When the (0001) facet of Fe₂O₃ (iron sesquioxide) [R3̄c] (t_film = 6.6 Å) is calculated with PBEsol (remark: doubtful), the average nearest-neighbour interatomic distance is 1.847 Å and the smallest interatomic separation is 1.813 Å.